{"formula": "H2O2 adsorbed on a free-standing hexagonal BN monolayer", "case": "non-dissociative adsorption, θ = 0.74 nm⁻²", "xc": "HSE06-D3//r²SCAN+rVV10", "remark": "not checked against measurements", "binding energy to the surface (negative if bound) [eV]": -0.19}
{"formula": "bare Mo(110)", "case": "reaction MoOCl4 → MoOCl3* + Cl* at a full inhibitor layer of acetic acid (bound by AcOH → C2H3O* + O* + ½ H2; 3.9 per nm²), less one molecule per cell,, 1.54 nm² cell, gas at 10 Pa", "xc": "transition-state theory on rev-vdW-DF2//r²SCAN+rVV10", "remark": "not checked against measurements; from a constrained structure, not a true saddle; the product can fall back, so it assumes a further step that takes 1 s; with estimated vibrations", "log10 of the net rate per site in s⁻¹ at 250 °C, ignoring competing reactions": 3.6, "log10 of the net rate per site in s⁻¹ at 400 °C, ignoring competing reactions": 2.9, "log10 of the net rate per site in s⁻¹ at 550 °C, ignoring competing reactions": 2.4}
{"formula": "low-cristobalite SiO2(101) (NH2 coverage: 4.9 nm⁻²)", "case": "band of the twist of NH2 bonded to Hf and Si (mixed with the wag of NH2 bonded to Hf and Si; the lower in wavenumber of 2 such; one mode per cell) at the reacting site after the step N-H* + HfCl4 → N-HfCl3* + HCl, slab model with a cell area of 1.6 nm²", "xc": "rev-vdW-DF2", "remark": "not checked against measurements; one of several forms of this termination; the product may have lower forms", "infrared band strength per cell for out-of-plane polarisation [km/mol]": 35}
{"formula": "the Σ73 (981)[-111] symmetric tilt grain boundary in fcc Cu", "xc": "r²SCAN", "remark": "a lower structure may exist; may depend on the cell's size", "largest interstitial void radius, measured to the nearest nucleus [angstrom]": 1.93}
{"formula": "amorphous In-Ga oxide (In:Ga = 1:5)", "case": "O atom (bonded to 2 In and 1 Ga at 1.79 to 2.13 Å), defect-free, quenched sample 2", "xc": "r²SCAN", "remark": "such values missed their lab check; a learned potential made the glass", "¹⁷O quadrupole coupling constant (C_Q) [MHz]": 4.91, "quadrupole asymmetry parameter η": 0.57}
{"formula": "gas-phase dissociative ionization e⁻ + PhNHMe → C6H6N⁺ (SMILES [NH]c1ccccc1) + CH3 + 2 e⁻", "case": "parent molecule: N-methylaniline", "xc": "CCSD(T)//ωB97X-D3(BJ)", "thermochemical onset at 0 K [eV]": 11.03}
{"formula": "amorphous In-Ga-Zn oxide (In:Ga:Zn = 1:1:2)", "case": "O atom (bonded to 1 In, 1 Ga and 2 Zn; 3.49 Å from the defect) at interstitial H (charge -1; as a hydroxyl; nearest metals Ga at 2.4 Å, In at 2.7 Å, In at 2.8 Å, Zn at 3.0 Å and In at 3.0 Å)", "xc": "r²SCAN", "remark": "such values missed their lab check; a learned potential made the glass; it may ionize in a larger cell; metals trap two of the electrons, and in HSE06 such forms are almost never as stable as charge +1; includes a lasting rearrangement of the glass", "¹⁷O quadrupole coupling constant (C_Q) [MHz]": -1.65, "quadrupole asymmetry parameter η": 0.85}
{"formula": "clean Si-terminated Ge(001)-(2×1)", "case": "reaction Si2H6(g) → SiH3* + SiH3* (dissociative adsorption; the two halves go to the two atoms of one dimer) at whichever two nearby dimer atoms give the lowest path (bare Si and bare Si), 2.56 nm² simulation cell", "xc": "rev-vdW-DF2//r²SCAN+rVV10", "remark": "not checked against measurements", "energy of adsorption before reaction, with negative values for bound states [eV]": -0.54, "overall reaction energy, from the separated reactants to the product [eV]": -2.30}